{"formula": "α-B", "sg": "R-3m", "case": "(10-11) surface, 12.0 Å film", "xc": "DFT-HSE06", "remark": "doubtful: it includes the strain energy of another functional's geometry", "surface energy per unit area [J/m^2]": 2.68}
{"formula": "tetragonal Mg5ZnO6", "sg": "P4/mmm, no. 123", "case": "neutral Zn-on-Mg antisite defect (Zn(Mg)) (site 1 of 3), 48-atom supercell, elemental reference states", "xc": "MS1", "remark": "doubtful: it includes the strain energy of another functional's geometry", "defect formation energy [eV]": 3.07}
{"formula": "AgPS4", "sg": "P-1", "case": "neutral Ag vacancy (site 2 of 2), 36-atom cell", "xc": "r2SCAN+D3(BJ)", "net spin magnetic moment per cell [μB]": 1, "maximum spin magnetic moment on a single atom [μB]": 0.237}
{"formula": "C15 TaCr2", "case": "Fe incorporated on the Ta sublattice (Fe(Ta)), site fraction 1/8", "xc": "r2SCAN+rVV10", "substitutional energy [eV]": 1.30}
{"formula": "rhombohedral ordered AlP0.5As0.5", "sg": "R-3m, no. 166", "case": "Sb incorporated on the As sublattice (Sb(As)), 5.56% Sb doping", "xc": "r2SCAN+SOC", "average DOS within approximately ±0.4 eV of the Fermi level [states/eV per atom]": 0.264}
{"formula": "orthorhombic Ag6Ni2RhAu3", "sg": "Cmmm, no. 65", "xc": "DFT-HSE06", "V/N [A^3/atom]": 16.1}
{"formula": "rhombohedral ordered Cd0.6Hg0.4S0.2Te0.8", "sg": "R3m, no. 160", "case": "Al incorporated on the Hg sublattice (Al(Hg)) (next to 4 Te), site fraction 1/8", "xc": "DFT-HSE06", "calculated largest gap near EF [eV]": 0.495, "calculated gap between the highest occupied and lowest unoccupied levels [eV]": 0.000}
{"formula": "(111)-oriented cubic Ti6Ga2C surface", "sg": "Fm-3m, no. 225", "case": "14.0 Å thick", "xc": "DFT-PBEsol", "E_vac − EF [eV]": 4.29}
{"formula": "rhombohedral GeAs2Te4", "sg": "R-3m, no. 166", "case": "S incorporated on the Ge sublattice (S(Ge)), site fraction 1/4", "xc": "r2SCAN+rVV10", "substitutional energy [eV]": 1.04}
{"formula": "monoclinic ordered Ga0.6Al0.4P0.6Sb0.4", "sg": "Cm, no. 8", "case": "Ge incorporated on the P sublattice (Ge(P)) (site 2 of 2), site fraction 1/9", "xc": "PET-OMat-S (machine-learned potential)", "substitutional energy [eV]": 1.20}
{"formula": "hexagonal thallium(I) phosphate", "sg": "P6_3, no. 173", "case": "As incorporated on the P sublattice (As(P)), site fraction 1/4", "xc": "DFT-r2SCAN", "a-axis length [Å]": 8.578, "cell length c [Å]": 5.119, "average distance from the impurity site to the 4 nearest atoms [Å]": 1.698, "volume change per atom [%]": 1.800}
{"formula": "orthorhombic MnAl6", "sg": "Cmcm, no. 63", "case": "Mo incorporated on the Mn sublattice (Mo(Mn)), site fraction 1/4", "xc": "DFT-r2SCAN", "substitutional energy [eV]": 0.12}
{"formula": "monoclinic ordered Cd0.5Zn0.5S0.25Te0.75", "sg": "Pm, no. 6", "case": "neutral Te-on-S antisite defect (Te(S)), 32-atom supercell, elemental reference states", "xc": "PET-OMat-S (machine-learned potential)", "defect formation energy [eV]": 0.52}
{"formula": "tetragonal Bi2OS2", "sg": "P4/nmm, no. 129", "xc": "r2SCAN+D4", "E_onset (α = 10 μm⁻¹) [eV]": 1.644, "spectral reflectance at 589 nm [%]": 44.38, "index of refraction n for 589 nm light": 4.290, "extinction coefficient κ (λ = 589 nm)": 1.695, "index of refraction n for 193 nm light": 1.232, "extinction coefficient κ (λ = 193 nm)": 2.208}
{"formula": "(100)-oriented monoclinic silver nickelate surface", "sg": "C2/m, no. 12", "case": "5.2 Å thick", "xc": "DFT-PBEsol", "calculated band-gap energy [eV]": 0.00}
{"formula": "monoclinic potassium carbonate", "sg": "P2_1/c, no. 14", "case": "neutral O vacancy (V(O)) (site 3 of 3), 24-atom simulation cell", "xc": "HISS", "calculated largest gap near EF [eV]": 4.679, "calculated gap between the highest occupied and lowest unoccupied levels [eV]": 4.679}
{"formula": "tetragonal ordered Rb0.5K0.5CaSb", "sg": "P4mm, no. 99", "case": "Ba incorporated on the Rb sublattice (Ba(Rb)), site fraction 1/4", "xc": "DFT-PBEsol", "remark": "doubtful: the moment doesn't fit the electron count, so bands are partly filled on this k-mesh", "net spin magnetic moment per cell [μB]": 0.777, "maximum spin magnetic moment on a single atom [μB]": 0.013}
{"formula": "orthorhombic SrYCuSe3", "sg": "Cmcm, no. 63", "case": "Pb incorporated on the Cu sublattice (Pb(Cu)), site fraction 1/6", "xc": "MACE-MPA-0 (machine-learned potential)", "substitutional energy [eV]": 2.27}
{"formula": "CuTa2O6", "sg": "Imm2", "case": "Co substituting for Cu, 1 in 4", "xc": "DFT-HSE06", "calculated gap between the highest occupied and lowest unoccupied levels [eV]": 2.654, "net spin magnetic moment per cell [μB]": 6, "maximum spin magnetic moment on a single atom [μB]": 2.651}
{"formula": "In4AsNSb2", "sg": "Pm", "xc": "N12", "V/N [A^3/atom]": 27.3}
{"formula": "La4Te3S", "sg": "R-3m", "xc": "BEEF-vdW", "average DOS within approximately ±0.4 eV of the Fermi level [states/eV per atom]": 0.791}
{"formula": "trigonal MgMn2O8", "sg": "P-3m1, no. 164", "case": "two-dimensional crystal, 3L", "xc": "mTASK", "CBM depth below vacuum [eV]": 6.51}
{"formula": "RuPb3O6", "sg": "Cmc21", "case": "neutral O vacancy (site 1 of 4), 40-atom cell", "xc": "DFT (LDA)", "net spin magnetic moment per cell [μB]": 8, "maximum spin magnetic moment on a single atom [μB]": 1.258}
{"formula": "(10-11)-oriented rhombohedral Ag2CuAl2 surface", "sg": "R-3m, no. 166", "case": "4.9 Å thick", "xc": "DFT-r2SCAN", "⟨dNN⟩ [Å]": 2.506, "distance between the top and bottom atomic planes of the slab [Å]": 3.898, "closest atom–atom distance [Å]": 2.458}